[r2SCAN] gallium niobate (GaNbO4) (space group I-4): energy relative to the C2/m phase = 123.0 meV/atom